Simulation summary

At the r²SCAN+SOC level, a (110)-oriented surface of Ru2MoSi [No. 123] (4.0 Å film) shows a surface energy of 2.60 J/m2.